Computed values

Within GGA-PBEsol, Zr<sub>8</sub>Zn<sub>4</sub>InGa<sub>3</sub> (Immm, no. 71) is found to have a volume of 18.3 Å³/atom.
Within GGA-PBEsol, LiAgPb<sub>2</sub>Te<sub>2</sub>F<sub>2</sub> (P-4m2, no. 115) is found to have a theoretical band gap of 0.80 eV.
Within MACE-MPA-0+D3(BJ) (machine-learned potential), CdHgZn4Se6 (P3m1) is found to have a volume of 24.9 Å³/atom.
Within LDA, Zr6CrSb2 (P-62m) (-0.5% uniaxial strain along [1-100]) is found to have a theoretical band gap of 0.00 eV.